First-principles data

| formula | system | theory | result |
|---|---|---|---|
| [Fe(C₂H₃N₃)(H₂O)₅]³⁺ complex in water | octahedral, sextet, ligand bound by 1 ring N, protonated at ring N; ligand, in any protonation state: 1,2,4-triazole | B3LYP-D4/C-PCM with 12 explicit outer waters | average distance from iron to the nitrogen donor in the ligand's ring 2.108 Å; average Fe–OH₂ bond length 2.045 Å; number of H-bonds donated by the solute to the outer waters 10; number of hydrogen bonds accepted from outer-sphere water molecules 2 |
| [Fe(C₃H₃NS)(H₂O)₅]³⁺ complex in water | octahedral, sextet, ligand bound by 1 ring N; ligand, in any protonation state: thiazole | B3LYP-D4/C-PCM with 12 explicit outer waters | average distance from iron to the nitrogen donor in the ligand's ring 2.127 Å; average Fe–OH₂ bond length 2.044 Å; number of H-bonds donated by the solute to the outer waters 10; number of hydrogen bonds accepted from outer-sphere water molecules 2 |
| [Fe(CH₂N₄)(OH)(H₂O)₄]²⁺ in aqueous solution | octahedral, sextet, ligand bound by 1 ring N, protonated at ring N; ligand, in any protonation state: tetrazolate | B3LYP-D4/C-PCM with 12 explicit outer waters | average distance from iron to the nitrogen donor in the ligand's ring 2.180 Å; mean Fe–OH bond distance 1.869 Å; average Fe–OH₂ bond length 2.087 Å; number of H-bonds donated by the solute to the outer waters 10; number of hydrogen bonds accepted from outer-sphere water molecules 3 |
| [Fe(C₂H₃N₃)(OH)(H₂O)₄]²⁺ in aqueous solution | octahedral, sextet, ligand bound by 1 ring N, protonated at ring N; ligand, in any protonation state: 1,2,3-triazole | B3LYP-D4/C-PCM with 12 explicit outer waters | average distance from iron to the nitrogen donor in the ligand's ring 2.151 Å; mean Fe–OH bond distance 1.853 Å; average Fe–OH₂ bond length 2.105 Å; number of H-bonds donated by the solute to the outer waters 9; number of hydrogen bonds accepted from outer-sphere water molecules 3 |